DFT results

Q: What does HSE give for interstitial Fe neighboring B on a lattice site (Fe_i–B_Si) in silicon (charge +1, spin 2, about Cs symmetry, nucleus: Si with 4 Si at 2.37 to 2.45 Å and 1 Fe at 2.49 Å, 2.49 Å from the atom with the most spin)?
A: The spin density integrated over the atom's Voronoi cell is 0.061 electrons, the s-orbital spin population in the atom's PAW sphere is 0.003 electrons, the site-projected net spin of p character (PAW sphere) is 0.029 electrons and the d contribution to the site's PAW-sphere spin magnetisation is -0.002 electrons.